Computed values

| crystal | symmetry | case | theory | remark | result |
|---|---|---|---|---|---|
| Sb2SSeTe | R3m | neutral Te-on-S antisite defect, calculated in a cell of 35 atoms | LDA | - | theoretical widest gap near the Fermi level 0.325 eV; theoretical gap between filled and empty levels 0.325 eV |
| FeB(001) surface | Pnma | 4.0 Å thick film | PBEsol | - | surface energy 3.19 J/m2 |
| Ga2Al2NP3 | C2 | substitutional O impurity at the N site, 1/4 substitution | PBE | doubtful | net spin moment of the cell 0.218 μB; largest spin moment on one atom 0.021 μB |
| W2S3Se | Cm | sheet, 2 layers | LDA | - | theoretical band gap 1.28 eV |
| ordered Zr0.25Hf0.25Ti0.5O2 | C222 | - | LDA+U | doubtful | hole mass (harmonic mean over directions) 2.610 m_e |
| AuHO2 | Pmn2_1 | freestanding sheet, 1 layer thick | rVV10 | - | height between the outermost atoms 1.204 Å; lattice constant a 3.104 Å; lattice constant b 4.574 Å |
| Mg2SnSiN4 | I-4 | B substituting for Si, 1 in 4 | PBE | - | theoretical widest gap near the Fermi level 1.789 eV; theoretical gap between filled and empty levels 0.000 eV |
| L10 NiCu(110) surface | P4/mmm | 14.0 Å thick film | MEAM (force field) | - | surface energy 1.57 J/m2 |